Computed values

Q: What does DD-PBE0 on HSE06 geometries give for a substitutional nickel impurity at the gallium site (NiGa) in GaN (charge -1, spin 1, about C1 symmetry, nucleus: Ga with 4 N at 1.91 to 1.96 Å, 3.13 Å from the atom with the most spin) (remark: the isotropic part lacks core polarization)?
A: The isotropic ⁶⁹Ga hyperfine coupling a is 10.5 MHz and the axial ⁶⁹Ga hyperfine coupling b (A∥ = a + 2b) is 0.97 MHz.